Simulation summary

- Nb2O2F3 [C2/c], +1% biaxial strain in the (001) plane: GGA-PBEsol (remark: doubtful) average DOS within approximately ±0.4 eV of the Fermi level 0.400 states/eV per atom